Computed values

dissociative step O2* → 2 O* on the Rh(111) slab precovered to 1.9 MeCp nm⁻², A = 1.57 nm² by rev-vdW-DF2 (remark: this method missed its lab check on clean surfaces' barriers; any barrier to entering the layer is left out) => apparent activation energy relative to the gas-phase reactant -1.84 eV
MoO2I2(ads) → MoO2I(ads) + I(ads) on the Mo(111) surface by r2SCAN+rVV10//rev-vdW-DF2 (remark: the same calculation in rev-vdW-DF2 missed its lab check; it probably has a faster way to split) => apparent activation energy relative to the gas-phase reactant -7.45 eV
reaction Ru(acac)2(CO)2* → Ru(CH3C(O)CHC(CH2)O)(acac)(CO)2* + H* on Ru(10-15) precovered with 1.2 acac per nm², 1.69 nm² cell, acac: acetylacetonate by optB88-vdW//rev-vdW-DF2 (remark: the same calculation in rev-vdW-DF2 missed its lab check on clean surfaces' barriers; any barrier to entering the layer is left out) => apparent activation energy relative to the gas-phase reactant -2.70 eV
SiH3OC(CH3)(CHC(CH3)(O))* → SiH3* + acac* on Ir(100), acac: acetylacetonate by optB88-vdW//rev-vdW-DF2 (remark: the same calculation in rev-vdW-DF2 missed its lab check; the path may rise further; it probably has a faster way to split; only an estimate, as no saddle converged; a reactant or product has no intact minimum; further bonds break past the saddle) => apparent activation energy relative to the gas-phase reactant -1.94 eV